| formula | space group | case | functional | remark | highest phonon wavenumber at q = 0 (without LO–TO splitting) [1/cm] |
|---|---|---|---|---|---|
| ordered Ge0.5Si3.5C | R3m | -1% biaxial strain in the (0001) plane | r²SCAN | without LO-TO splitting | 755 |